DFT results

crystal; symmetry; system; method; remark; mean atomic volume [Å3/atom]
TaBi2NaO6; R3, #146; R3 order with 100% unlike pairs; HSE06; -; 14.5
Zn2HgMgTe4; Aem2, #39; -; HSE06; -; 31.6
ZnAl5; Pmma, #51; -; r2SCAN+SOC; -; 15.8
Na2BaSiSe4; I-42m; -; SG4; -; 27.4
Nb2Pt2S7Te; Pm; -; rVV10; -; 22.0
HfWCSi; R3m; -; PET-OMAD-S (machine-learned potential); doubtful: it relaxed to a cell whose proportions differ from the given one's by over 8%; 14.0
Nb3BaO8; C2/m, #12; -; BEEF-vdW; -; 18.2
AgCNSe; Pnnm, #58; -; GGA-PBEsol; -; 21.8
SnCr2CdO6; R3, #146; -; HSE06; -; 11.0
β-Nb2C; -; at 6 GPa; r²SCAN; -; 13.7
Mo2HfS8; P-3m1, #164; -; rVV10; -; 25.5
Hg2SiS4; I-42m; -; MACE-MPA-0 (machine-learned potential); -; 25.4